Computed values

Compound; Symmetry; Theory; Result
Ti3MnNi2Ga3; P-62m; DFT (r2SCAN); "local magnetic moment on Ti 0.12 Bohr magnetons; local magnetic moment on Mn -0.22 Bohr magnetons; local magnetic moment on Ni 0.16 Bohr magnetons"
Cr3RhN; Pm-3m; DFT (r2SCAN); compression modulus 161 GPa